DFT results

At the PW6B95-D3(BJ)//ωB97X-D3(BJ) level, the product complex of the gas-phase ligand exchange Rh(acac)(cod) + Al(CH3)3 → Rh(CH3)(cod) + Al(acac)(CH3)2 (singlet; acac: acetylacetonate, cod: 1,5-cyclooctadiene) (remark: not checked against measurements) shows a ΔH_298 with respect to the isolated reactants of -164.9 kJ/mol.